compound  space group  functional  result
VPt2Al3  P212121  r2SCAN meta-GGA  formation energy -0.8 eV per atom
CaIr$_2$O$_5$  C2/m  r2SCAN meta-GGA  largest atomic moment 0.65 μB; magnetisation 0.00 T; size of the spin polarisation at Fermi level 0.00 %; lead of parallel spins over the best other order -11 meV per magnetic atom